Relaxed structures from a DFT study of a Si vacancy near the interface of HfO2/SiO2 on Si0.75Ge0.25(001) strained to Si

They can include metastable forms and reference structures, such as a clean host or a free molecule. Learned potentials proposed many of the starting structures, and made any amorphous part.

A periodic cell (Ge22H4Hf33O130Si99, charge -2), relaxed in r2SCAN:
288
Lattice="10.8885 0 0 0 10.8885 0 1.0626 -0.3853 38.1647" pbc="T T T"
O 2.786 2.749 0.017
O 8.335 8.104 0.104
Si 9.494 9.245 0.238
Si 1.627 1.625 0.345
Si 4.105 3.673 0.32
Si 2.006 6.976 0.338
Si 3.958 9.402 0.314
Si 7.2 6.986 0.433
Si 7.5 1.842 0.531
Si 9.18 3.575 0.508
Si 0.259 8.104 1.531
Si 8.509 0.052 1.636
Ge 5.564 8.224 1.61
Ge 2.984 0.162 1.701
Si 3.13 5.419 1.661
Si 5.619 2.449 1.813
Ge 0.111 2.711 1.767
Ge 8.273 5.362 1.753
Si 9.795 6.763 2.942
Si 1.54 9.553 2.915
Ge 1.705 4.039 3.028
Ge 6.848 9.796 2.952
Si 6.854 4.026 3.09
Si 4.341 6.818 3.104
Si 9.755 1.299 3.184
Si 5.258 0.57 4.063
Si 2.912 8.248 4.342
Ge 8.326 8.222 4.308
Ge 3.181 2.429 4.389
Si 8.326 2.735 4.422
Si 0.254 5.457 4.41
Si 5.634 5.445 4.495
Si 0.262 10.838 4.452
Si 4.292 9.728 5.622
Si 6.864 1.395 5.655
Si 1.568 6.878 5.714
Si 9.705 9.54 5.736
Si 1.567 1.371 5.815
Si 4.224 4.088 5.776
Si 9.723 4.113 5.76
Si 7.001 6.854 5.785
Ge 8.281 0.033 7.057
Ge 5.617 2.759 7.146
Si 11.069 2.75 7.145
Ge 2.883 5.503 7.136
Si 8.389 5.508 7.14
Ge 11.042 8.163 7.13
Si 5.609 8.281 7.061
Si 2.936 0.037 7.157
Si 9.681 1.385 8.478
Si 1.521 4.126 8.527
Ge 6.994 4.156 8.534
Si 4.301 6.875 8.483
Ge 1.543 9.57 8.527
Si 6.974 9.556 8.512
Si 4.273 1.391 8.557
Si 9.705 6.821 8.574
Si 5.666 0.045 9.908
Si 10.996 0.02 9.872
Ge 8.339 2.72 9.936
Si 2.928 2.811 9.878
Si 5.608 5.515 9.906
Si 11.075 5.466 9.932
Ge 2.939 8.184 9.937
Si 8.332 8.211 9.908
Si 1.52 1.413 11.102
Si 4.289 4.144 11.325
Si 9.685 4.129 11.271
Si 1.542 6.82 11.316
Si 6.961 6.857 11.264
Si 4.346 9.58 11.267
Si 9.667 9.566 11.328
Si 6.976 1.361 11.377
Ge 2.925 0.123 12.485
Ge 11.041 2.677 12.536
Si 5.634 2.754 12.738
Si 2.956 5.546 12.694
Ge 8.309 5.495 12.671
Ge 5.659 8.211 12.736
Si 11.069 8.201 12.662
Si 8.314 -0.003 12.785
Ge 1.547 4.084 13.887
Si 1.62 9.611 13.867
Si 4.26 1.348 14.053
Si 9.749 1.336 14.059
Si 6.963 4.117 14.143
Si 9.719 6.865 14.064
Si 4.219 6.921 14.179
Ge 7.014 9.542 14.342
Si 2.623 2.509 15.226
Si 10.891 5.226 15.22
Si 0.527 0.193 15.296
Si 8.69 2.987 15.309
Si 3.239 8.782 15.338
Si 5.828 5.769 15.439
Si 5.027 10.436 15.383
Si 8.232 7.846 15.618
O 1.552 1.388 15.764
O 9.79 4.12 15.814
O 7.044 6.763 15.907
H 0.758 5.838 16.337
O 3.07 3.292 16.588
O 8.154 2.217 16.662
O 11.169 10.265 16.717
H 5.246 -0.017 16.796
O 2.458 8.663 16.825
O 5.123 5.399 16.876
O 8.883 8.073 17.131
Si 1.26 9.376 17.67
Si 2.595 3.381 18.123
O 6.466 3.542 18.111
Si 7.859 2.717 18.164
O 1.068 3.974 18.244
O 10.029 5.914 18.194
Si 5.309 4.658 18.282
Si 9.778 7.507 18.36
O 11.207 8.265 18.389
O 9.226 3.465 18.67
O 2.684 1.912 18.776
O 3.821 4.228 18.804
Si 10.503 4.487 18.812
O 1.948 10.269 18.844
O 7.479 1.486 19.125
O 5.937 5.588 19.462
Si 2.061 0.754 19.69
O 9.003 7.748 19.804
O 0.56 1.274 20.068
O 6.668 10.07 20.158
Si 7.535 0.547 20.421
O 10.733 4.717 20.392
O 9.125 0.244 20.639
O 2.919 0.56 21.047
Si 6.391 5.186 20.965
Si 10.392 1.025 21.237
O 7.836 4.527 21.241
Si 9.201 7.986 21.396
Hf 6.006 8.79 21.481
O 5.291 4.152 21.603
O 6.393 6.653 21.683
O 7.066 1.217 21.81
O 3.255 5.748 21.833
O 10.371 8.942 21.773
Hf 9.723 4.455 21.994
O 4.155 8.22 22.047
O 10.035 2.408 22.083
O 9.326 6.571 22.247
O 7.862 8.565 22.231
O 2.862 3.13 22.336
O 1.557 7.686 22.325
Si 3.896 4.356 22.359
O 11.052 0.271 22.514
Si 3.021 7.176 22.541
O 5.399 10.266 22.747
Hf 3.155 1.02 22.953
O 11.3 4.8 23.316
Hf 0.7 9.223 23.304
Hf 7.591 6.625 23.505
O 2.594 9.942 23.461
Hf 6.586 0.84 23.702
O 4.909 1.944 23.754
O 1.601 1.799 23.903
O 3.847 4.593 24.016
O 6.48 4.995 23.985
Hf 10.444 1.526 24.14
O 8.868 4.853 24.122
O 8.417 1.965 24.176
O 3.357 7.199 24.215
O 5.889 7.604 24.213
Hf 1.855 3.813 24.346
Hf 4.448 9.185 24.302
O 11.472 7.814 24.834
Hf 10.438 6.018 24.907
O 10.646 10.584 24.907
O 8.74 7.439 24.959
O 6.236 10.135 25.059
O 3.732 0.315 25.229
Hf 7.51 3.593 25.184
Hf 5.052 5.907 25.155
O 11.013 3.056 25.431
O 1.391 5.466 25.634
O 6.591 1.658 25.712
Hf 4.553 2.174 25.898
O 2.731 2.992 26.065
O 5.596 3.993 26.091
Hf 2.17 7.299 26.185
O 3.73 8.755 26.204
O 6.714 6.25 26.49
O 3.771 6.004 26.673
O 8.612 9.753 26.695
O 9.802 5.978 26.779
Hf 6.825 -0.262 26.932
O 1.471 0.752 27.008
Hf 8.31 7.568 26.961
O 1.296 9.099 27.041
Hf 10.533 10.398 26.968
O 8.009 3.74 27.071
Hf 3.032 10.45 27.088
O 9.937 1.431 27.201
Hf 0.956 2.692 27.34
O 4.713 0.859 27.518
O 6.501 8.799 27.726
Hf 6.527 4.895 28.067
O 1.972 6.891 28.24
O 9.985 7.929 28.189
O 7.284 1.117 28.357
O 10.405 3.896 28.361
O 2.261 3.771 28.481
Hf 8.894 2.476 28.556
O 4.927 3.646 28.616
Hf 3.397 5.45 28.669
O 8.034 6.16 28.715
Hf 9.967 5.831 28.933
O 5.242 6.368 29.013
O 2.787 9.713 29.046
O 10.637 10.314 29.04
Hf 0.848 8.488 29.157
Hf 5.621 1.863 29.392
O 0.942 1.849 29.495
O 7.321 3.453 29.573
Hf 5.775 8.312 29.568
O 5.438 10.477 29.837
O 3.744 1.493 30.045
O 11.093 6.905 30.268
O 9.306 1.863 30.435
Hf 2.371 2.95 30.373
O 2.921 5.083 30.542
O 7.393 8.182 30.533
Hf 3.634 10.351 30.706
Hf 10.922 0.467 30.758
O 9.555 4.654 30.884
O 4.413 8.456 31.052
O 0.918 9.333 31.056
O 5.861 2.493 31.408
Hf 7.947 3.223 31.587
O 1.962 0.831 31.746
O 1.059 3.66 31.809
Si 10.584 4.482 32.116
Si 7.724 8.366 32.109
O 3.514 3.353 32.233
O 7.072 4.906 32.227
O 9.185 7.796 32.347
Hf 11.179 7.848 32.34
O 9.896 0.063 32.427
O 2.404 7.187 32.424
O 7.487 9.913 32.482
Hf 2.528 5.157 32.645
Si 4.844 2.577 32.697
O 7.816 1.656 32.763
O 11.248 5.788 32.779
O 6.504 7.559 32.911
O 3.205 9.81 32.859
O 4.271 1.074 32.995
Si 8.429 0.209 33.098
O 4.724 5.918 33.095
Si 2.75 0.454 33.154
O 9.737 3.571 33.193
Hf 4.052 7.925 33.161
Si 6.375 5.906 33.259
O 5.45 3.283 34.027
O 11.186 8.709 34.102
O 1.911 0.769 34.447
O 2.443 5.161 34.582
O 8.307 0.032 34.712
O 7.182 5.81 34.661
Si 9.97 3.409 34.884
O 3.411 7.554 34.983
O 11.502 2.865 35.171
O 3.493 2.498 35.442
O 8.759 2.483 35.365
O 9.628 4.896 35.394
O 9.252 7.446 35.37
Si 10.745 8.117 35.547
O 6.188 1.459 35.587
Si 1.951 1.937 35.604
Si 5.127 2.72 35.57
Si 8.482 6.041 35.638
Si 2.428 6.396 35.639
Si 7.807 1.201 35.727
O 11.807 6.934 35.843
O 5.526 3.635 36.844
O 10.823 9.178 36.783
O 1.83 1.242 37.036
O 2.811 5.794 37.084
O 7.867 5.975 37.121
O 8.127 0.796 37.229
H 5.676 9.549 37.243
H 10.716 3.636 37.342
O 4.005 7.818 37.972

A periodic cell (Ge22H4Hf33O130Si99, charge -1, net moment 1 μB), relaxed in r2SCAN:
288
Lattice="10.8885 0 0 0 10.8885 0 1.0626 -0.3853 38.1647" pbc="T T T"
O 2.864 2.759 0.029
O 8.32 8.133 0.136
Si 4.055 3.882 0.209
Si 9.478 9.276 0.239
Si 1.601 1.758 0.318
Si 2 7.065 0.322
Si 4.091 9.371 0.312
Si 7.216 6.983 0.441
Si 7.534 1.815 0.5
Si 9.18 3.59 0.52
Ge 2.814 0.056 1.529
Si 0.261 8.161 1.54
Si 5.691 2.803 1.581
Si 3.063 5.489 1.649
Si 8.527 0.067 1.677
Ge 5.592 8.166 1.688
Ge 0.131 2.786 1.808
Ge 8.306 5.385 1.782
Ge 4.129 1.574 2.958
Si 9.871 6.743 2.966
Si 1.52 9.567 3.011
Ge 6.988 9.655 2.992
Ge 1.802 4.022 3.089
Si 4.33 6.767 3.143
Si 9.811 1.308 3.201
Si 6.884 4.094 3.163
Si 5.528 0.13 4.409
Si 8.345 2.713 4.43
Si 0.308 5.396 4.449
Ge 8.416 8.15 4.389
Si 2.908 8.199 4.375
Si 0.382 0.094 4.545
Si 5.494 5.324 4.586
Si 3.924 3.817 5.676
Si 9.793 9.578 5.75
Si 6.959 1.387 5.771
Si 1.827 1.627 5.774
Si 9.748 4.075 5.795
Si 1.572 6.838 5.769
Si 6.971 6.765 5.791
Si 4.257 9.567 5.786
Ge 8.356 0.003 7.132
Ge 5.527 2.731 7.11
Ge 2.91 5.425 7.146
Si 2.935 0.083 7.168
Si 0.241 2.715 7.166
Si 8.389 5.466 7.155
Si 5.644 8.182 7.152
Ge 11.058 8.155 7.162
Si 9.736 1.375 8.519
Ge 6.957 4.11 8.508
Si 4.301 6.797 8.527
Si 7 9.527 8.547
Ge 1.562 9.575 8.534
Si 4.293 1.356 8.602
Si 1.516 4.12 8.569
Si 9.703 6.801 8.584
Si 5.687 0.015 9.94
Si 11.021 -0.003 9.91
Ge 8.329 2.695 9.929
Si 2.934 2.791 9.901
Si 5.62 5.464 9.939
Ge 2.947 8.163 9.941
Si 8.346 8.181 9.939
Si 11.068 5.457 9.959
Si 1.538 1.393 11.132
Si 9.67 4.111 11.276
Si 1.544 6.81 11.33
Si 6.968 6.825 11.285
Si 4.356 9.548 11.282
Si 6.992 1.339 11.398
Si 4.294 4.11 11.356
Si 9.681 9.541 11.353
Ge 2.942 0.099 12.506
Ge 11.033 2.657 12.54
Si 2.959 5.528 12.704
Ge 8.313 5.472 12.696
Si 11.08 8.181 12.688
Si 8.324 -0.027 12.803
Si 5.645 2.726 12.762
Ge 5.663 8.182 12.75
Ge 1.542 4.066 13.886
Si 1.629 9.594 13.885
Si 4.27 1.325 14.078
Si 9.754 1.317 14.073
Si 9.725 6.844 14.082
Si 6.966 4.097 14.165
Si 4.218 6.902 14.192
Ge 7.016 9.518 14.35
Si 2.623 2.497 15.232
Si 10.899 5.206 15.236
Si 0.532 0.178 15.308
Si 8.695 2.968 15.325
Si 3.241 8.763 15.359
Si 5.036 10.412 15.405
Si 5.825 5.753 15.452
Si 8.232 7.828 15.629
O 1.555 1.373 15.768
O 9.799 4.098 15.822
O 7.046 6.743 15.91
H 0.776 5.815 16.347
O 3.056 3.298 16.585
O 8.155 2.199 16.672
O 11.17 10.247 16.721
H 5.271 -0.048 16.816
O 2.458 8.645 16.84
O 5.106 5.397 16.88
O 8.879 8.069 17.135
Si 1.258 9.359 17.684
Si 2.583 3.374 18.124
O 6.459 3.542 18.092
Si 7.848 2.712 18.169
O 1.057 3.966 18.248
O 10.018 5.905 18.183
Si 5.298 4.649 18.285
Si 9.771 7.497 18.366
O 11.202 8.249 18.396
O 9.214 3.46 18.675
O 2.672 1.899 18.759
O 3.811 4.215 18.806
Si 10.491 4.482 18.814
O 1.941 10.258 18.853
O 7.453 1.487 19.128
O 5.926 5.581 19.461
Si 2.048 0.751 19.688
O 8.992 7.738 19.805
O 11.436 1.275 20.06
O 6.653 10.069 20.156
Si 7.519 0.546 20.421
O 10.719 4.725 20.391
O 9.111 0.249 20.63
O 2.907 0.568 21.044
Si 6.372 5.187 20.968
Si 10.378 1.03 21.228
O 7.817 4.532 21.248
Si 9.184 7.988 21.396
Hf 5.986 8.794 21.478
O 5.271 4.154 21.604
O 6.369 6.657 21.68
O 7.053 1.217 21.809
O 3.237 5.755 21.833
O 10.35 8.952 21.768
Hf 9.705 4.461 21.992
O 10.018 2.413 22.075
O 4.133 8.228 22.052
O 7.842 8.566 22.226
O 2.837 3.139 22.333
O 9.311 6.577 22.251
O 1.535 7.693 22.324
Si 3.874 4.362 22.357
O 11.039 0.28 22.508
Si 2.999 7.182 22.54
O 5.382 10.271 22.744
Hf 3.131 1.03 22.95
O 11.278 4.81 23.315
Hf 0.68 9.232 23.298
Hf 7.569 6.631 23.5
O 2.574 9.951 23.46
Hf 6.564 0.847 23.698
O 4.887 1.952 23.747
O 1.579 1.811 23.905
O 3.826 4.596 24.016
O 6.456 5.004 23.985
Hf 10.423 1.537 24.128
O 8.846 4.862 24.122
O 8.395 1.976 24.173
O 3.333 7.204 24.215
O 5.866 7.612 24.209
Hf 1.832 3.825 24.341
Hf 4.427 9.191 24.295
O 11.449 7.827 24.833
Hf 10.416 6.031 24.9
O 10.622 10.598 24.903
O 8.716 7.45 24.954
O 6.209 10.145 25.059
O 3.704 0.331 25.227
Hf 7.489 3.603 25.178
Hf 5.026 5.919 25.151
O 10.987 3.069 25.427
O 1.367 5.477 25.634
O 6.566 1.669 25.709
Hf 4.527 2.192 25.885
O 2.705 3.008 26.067
O 5.574 4.007 26.094
Hf 2.144 7.313 26.181
O 3.704 8.768 26.199
O 6.687 6.27 26.487
O 3.747 6.019 26.674
O 8.59 9.768 26.689
O 9.779 5.995 26.775
Hf 6.805 -0.247 26.924
O 1.444 0.77 27.013
Hf 8.286 7.584 26.95
O 1.27 9.116 27.038
Hf 10.51 10.415 26.96
O 7.984 3.756 27.068
Hf 3.007 10.468 27.076
O 9.912 1.448 27.2
Hf 0.928 2.711 27.328
O 4.681 0.885 27.516
O 6.481 8.815 27.723
Hf 6.499 4.914 28.057
O 1.937 6.903 28.24
O 9.961 7.945 28.186
O 7.256 1.134 28.353
O 10.378 3.914 28.362
Hf 8.866 2.495 28.545
O 2.23 3.79 28.484
O 4.894 3.669 28.616
Hf 3.369 5.468 28.664
O 8.01 6.174 28.71
Hf 9.943 5.853 28.922
O 5.214 6.387 29.012
O 2.758 9.723 29.04
O 10.607 10.332 29.04
Hf 0.82 8.508 29.151
Hf 5.587 1.881 29.369
O 0.911 1.867 29.503
O 7.291 3.473 29.565
Hf 5.753 8.326 29.558
O 5.404 10.487 29.825
O 3.716 1.509 30.05
O 11.058 6.931 30.277
O 9.269 1.883 30.434
Hf 2.341 2.967 30.367
O 2.895 5.106 30.546
O 7.368 8.196 30.534
Hf 3.603 10.365 30.691
Hf 10.886 0.488 30.751
O 9.525 4.672 30.889
O 4.392 8.472 31.053
O 0.893 9.357 31.056
O 5.834 2.511 31.391
Hf 7.915 3.248 31.565
O 1.932 0.854 31.752
O 1.035 3.686 31.812
Si 10.558 4.506 32.114
Si 7.696 8.397 32.105
O 3.482 3.372 32.235
O 7.059 4.933 32.237
Hf 11.149 7.87 32.326
O 9.864 0.094 32.435
O 2.378 7.208 32.423
O 9.157 7.833 32.363
O 7.45 9.947 32.468
Hf 2.497 5.179 32.633
Si 4.817 2.593 32.67
O 7.784 1.698 32.772
O 11.219 5.811 32.784
O 6.483 7.589 32.92
O 3.183 9.831 32.858
O 4.248 1.098 33.01
Si 8.39 0.243 33.084
Si 2.728 0.473 33.147
O 4.707 5.941 33.104
Hf 4.034 7.947 33.137
O 9.723 3.592 33.203
Si 6.358 5.935 33.261
O 5.438 3.302 33.995
O 11.165 8.731 34.104
O 1.898 0.789 34.453
O 2.427 5.192 34.586
O 8.243 0.064 34.702
O 7.162 5.84 34.673
Si 9.955 3.44 34.875
O 3.391 7.602 34.979
O 11.488 2.897 35.183
O 3.472 2.541 35.441
O 8.764 2.506 35.396
O 9.614 4.92 35.407
O 9.232 7.474 35.401
Si 5.1 2.795 35.532
Si 10.73 8.141 35.543
Si 1.936 1.975 35.578
Si 8.467 6.063 35.639
Si 2.414 6.44 35.619
Si 7.794 1.235 35.727
O 6.181 1.56 35.672
O 11.79 6.963 35.86
O 5.429 3.814 36.752
O 10.809 9.203 36.793
O 1.835 1.296 37.034
O 2.811 5.872 37.083
O 7.869 5.98 37.139
O 8.153 0.768 37.215
H 5.824 9.554 37.273
H 10.713 3.67 37.36
O 4.049 7.885 37.971

A periodic cell (Ge22H4Hf33O130Si99, charge -1, net moment 1 μB), relaxed in r2SCAN:
288
Lattice="10.8885 0 0 0 10.8885 0 1.0626 -0.3853 38.1647" pbc="T T T"
Si 4.024 3.818 0.208
O 8.348 8.081 0.153
Si 9.473 9.257 0.24
Si 1.621 1.678 0.288
Si 1.988 7.033 0.321
Si 4.023 9.406 0.27
Si 7.201 6.968 0.44
Si 7.487 1.814 0.478
Si 9.17 3.557 0.503
Si 0.276 8.167 1.535
Ge 3.071 0.24 1.586
Si 5.58 2.616 1.572
Ge 5.563 8.206 1.626
Si 8.47 0.052 1.655
Si 3.086 5.466 1.653
Ge 0.1 2.684 1.763
Ge 8.274 5.341 1.761
Si 9.819 6.765 2.937
Si 1.623 9.616 2.904
Ge 1.702 4.024 3.016
Ge 6.847 9.757 2.985
Si 6.832 3.991 3.092
Si 4.339 6.801 3.112
Si 9.755 1.272 3.187
Si 2.912 8.224 4.348
Ge 8.352 8.195 4.336
Si 5.35 0.305 4.394
Ge 3.223 2.426 4.383
Si 8.311 2.688 4.422
Si 0.253 5.427 4.418
Si 0.293 10.832 4.45
Si 5.637 5.426 4.498
Si 1.574 6.843 5.721
Si 9.749 9.515 5.746
Si 1.612 1.341 5.816
Si 6.937 1.36 5.769
Si 4.259 4.06 5.794
Si 9.724 4.072 5.76
Si 7.027 6.809 5.798
Si 4.267 9.579 5.769
Ge 8.355 -0.014 7.122
Si 0.21 2.72 7.146
Ge 2.899 5.47 7.147
Si 5.652 8.191 7.142
Si 2.935 0.006 7.21
Ge 5.634 2.735 7.191
Si 8.409 5.465 7.158
Ge 11.064 8.127 7.151
Si 9.734 1.357 8.518
Si 1.536 4.096 8.54
Si 4.315 6.811 8.533
Si 4.289 1.36 8.59
Ge 7.019 4.127 8.568
Si 9.721 6.787 8.591
Ge 1.548 9.53 8.566
Si 7.009 9.518 8.55
Si 5.69 0.013 9.931
Si 11.023 -0.014 9.918
Si 2.941 2.783 9.901
Si 11.092 5.435 9.949
Si 8.358 8.171 9.941
Ge 8.368 2.687 9.959
Si 5.63 5.469 9.95
Ge 2.958 8.149 9.965
Si 1.546 1.383 11.134
Si 9.706 4.1 11.294
Si 1.557 6.786 11.337
Si 6.982 6.823 11.295
Si 4.369 9.547 11.289
Si 7 1.328 11.399
Si 4.304 4.104 11.357
Si 9.685 9.531 11.36
Ge 2.954 0.094 12.511
Ge 11.059 2.646 12.557
Si 2.972 5.515 12.714
Ge 8.33 5.462 12.697
Si 11.091 8.167 12.687
Si 8.33 -0.036 12.809
Si 5.656 2.718 12.763
Ge 5.678 8.182 12.758
Ge 1.562 4.056 13.904
Si 1.641 9.582 13.883
Si 4.283 1.317 14.082
Si 9.765 1.307 14.076
Si 9.738 6.835 14.086
Si 6.979 4.088 14.165
Si 4.233 6.897 14.194
Ge 7.029 9.512 14.363
Si 2.639 2.483 15.243
Si 10.912 5.197 15.243
Si 0.543 0.163 15.309
Si 8.706 2.957 15.328
Si 3.253 8.754 15.361
Si 5.046 10.405 15.411
Si 5.837 5.743 15.454
Si 8.246 7.818 15.633
O 1.569 1.357 15.768
O 9.81 4.088 15.821
O 7.059 6.732 15.91
H 0.786 5.808 16.353
O 3.073 3.279 16.595
O 8.166 2.184 16.672
O 11.18 10.231 16.72
H 5.275 -0.051 16.821
O 2.468 8.633 16.838
O 5.113 5.387 16.878
O 8.894 8.058 17.135
Si 1.268 9.346 17.687
Si 2.595 3.361 18.133
O 6.471 3.534 18.079
Si 7.857 2.7 18.17
O 1.068 3.955 18.247
O 10.028 5.891 18.181
Si 5.31 4.639 18.285
Si 9.782 7.482 18.369
O 11.214 8.234 18.395
O 9.226 3.446 18.671
O 2.684 1.887 18.767
O 3.824 4.206 18.809
Si 10.502 4.469 18.817
O 1.952 10.247 18.85
O 7.454 1.479 19.128
O 5.941 5.57 19.456
Si 2.059 0.737 19.694
O 8.999 7.725 19.802
O 11.445 1.26 20.059
O 6.66 10.056 20.152
Si 7.526 0.532 20.42
O 10.729 4.713 20.392
O 9.119 0.238 20.619
O 2.917 0.548 21.047
Si 6.383 5.176 20.966
Si 10.384 1.017 21.226
O 7.827 4.517 21.239
Si 9.192 7.976 21.395
Hf 5.993 8.783 21.48
O 5.28 4.144 21.598
O 6.381 6.646 21.675
O 7.063 1.201 21.809
O 3.244 5.741 21.826
O 10.361 8.938 21.759
Hf 9.713 4.448 21.994
O 4.14 8.213 22.037
O 10.025 2.401 22.07
O 9.318 6.565 22.246
O 7.853 8.557 22.224
O 2.849 3.123 22.329
O 1.543 7.679 22.318
Si 3.883 4.348 22.353
O 11.041 0.265 22.506
Si 3.008 7.169 22.533
O 5.385 10.261 22.742
Hf 3.143 1.015 22.954
O 11.288 4.797 23.31
Hf 0.688 9.218 23.294
Hf 7.579 6.622 23.499
O 2.581 9.935 23.457
Hf 6.574 0.833 23.699
O 4.898 1.941 23.747
O 1.586 1.796 23.898
O 3.834 4.585 24.01
O 6.465 4.993 23.977
Hf 10.43 1.522 24.129
O 8.855 4.848 24.115
O 8.404 1.962 24.168
O 3.343 7.192 24.208
O 5.874 7.602 24.2
Hf 1.841 3.811 24.338
Hf 4.433 9.179 24.295
O 11.459 7.811 24.827
Hf 10.425 6.016 24.899
O 10.63 10.581 24.898
O 8.727 7.438 24.951
Hf 5.034 5.906 25.144
O 6.217 10.131 25.056
O 3.713 0.317 25.219
Hf 7.496 3.59 25.172
O 10.996 3.056 25.421
O 1.377 5.463 25.629
O 6.576 1.655 25.707
Hf 4.538 2.179 25.886
O 2.714 2.992 26.06
O 5.582 3.994 26.084
Hf 2.153 7.298 26.177
O 3.713 8.754 26.196
O 6.696 6.255 26.478
O 3.756 6.005 26.668
O 8.597 9.752 26.686
O 9.788 5.98 26.77
Hf 6.811 -0.264 26.924
Hf 8.294 7.569 26.949
O 1.452 0.755 27.003
O 1.278 9.1 27.033
Hf 10.517 10.399 26.956
O 7.993 3.742 27.06
Hf 3.014 10.453 27.074
O 9.919 1.433 27.191
Hf 0.936 2.695 27.326
O 4.692 0.865 27.51
O 6.489 8.796 27.719
Hf 6.507 4.899 28.049
O 1.947 6.888 28.235
O 9.968 7.93 28.183
O 7.265 1.119 28.348
O 10.387 3.899 28.355
Hf 8.875 2.48 28.539
O 2.239 3.773 28.477
O 4.904 3.65 28.601
Hf 3.377 5.451 28.659
O 8.017 6.159 28.701
Hf 9.95 5.836 28.919
O 5.222 6.368 29.005
O 2.766 9.71 29.036
O 10.615 10.316 29.032
Hf 0.828 8.491 29.148
Hf 5.596 1.867 29.364
O 0.917 1.852 29.489
O 7.298 3.459 29.557
Hf 5.758 8.307 29.554
O 5.416 10.471 29.818
O 3.724 1.495 30.038
O 11.067 6.913 30.271
O 9.28 1.871 30.427
Hf 2.346 2.95 30.361
O 2.903 5.088 30.54
O 7.372 8.166 30.526
Hf 10.894 0.472 30.742
Hf 3.616 10.351 30.686
O 9.529 4.661 30.878
O 4.398 8.456 31.048
O 0.894 9.339 31.05
O 5.837 2.5 31.382
Hf 7.92 3.235 31.56
O 1.938 0.838 31.732
O 1.036 3.67 31.802
Si 10.56 4.492 32.105
Si 7.698 8.374 32.097
O 3.483 3.353 32.229
O 7.059 4.918 32.228
Hf 11.153 7.855 32.325
O 9.867 0.072 32.419
O 2.381 7.191 32.418
O 9.16 7.813 32.357
O 7.452 9.926 32.447
Hf 2.501 5.162 32.631
Si 4.82 2.575 32.663
O 7.787 1.675 32.753
O 11.222 5.795 32.778
O 3.182 9.813 32.849
O 6.484 7.57 32.915
O 4.252 1.076 32.986
Si 8.393 0.221 33.066
Si 2.729 0.456 33.133
O 4.707 5.923 33.097
Hf 4.034 7.93 33.138
O 9.717 3.582 33.19
Si 6.357 5.917 33.256
O 5.441 3.282 33.987
O 11.166 8.71 34.104
O 1.887 0.775 34.427
O 2.423 5.175 34.581
O 8.248 0.037 34.681
O 7.159 5.819 34.667
Si 9.949 3.42 34.864
O 3.392 7.577 34.977
O 11.482 2.88 35.165
O 3.471 2.508 35.414
O 8.752 2.485 35.37
O 9.605 4.897 35.406
O 9.231 7.452 35.395
Si 5.099 2.759 35.522
Si 10.727 8.122 35.544
O 6.175 1.518 35.642
Si 1.929 1.951 35.565
Si 8.461 6.044 35.636
Si 2.414 6.417 35.622
Si 7.79 1.207 35.704
O 11.792 6.95 35.865
O 5.446 3.754 36.757
O 10.789 9.185 36.792
O 1.814 1.258 37.008
O 2.808 5.836 37.082
O 7.856 5.976 37.133
O 8.156 0.745 37.189
H 5.776 9.492 37.199
H 10.717 3.625 37.345
O 4.013 7.863 37.974
O 3.787 2.47 38.139
